According to PBEsol, Mn3Ge [P63/mmc] has a unit-cell parameter a of 5.086 angstrom and a unit-cell edge length c of 4.106 angstrom. When it is measured, a = 5.347 Å (D0_19, composition Mn3.4Ge).